Calculated properties

When monoclinic La4SeO [Cm] is calculated with DFT (LDA) (remark: doubtful: it includes the strain energy of another functional's geometry), the La2O–La2Se mixing energy (P63mc endmembers as reference) is 55.67 meV atom⁻¹.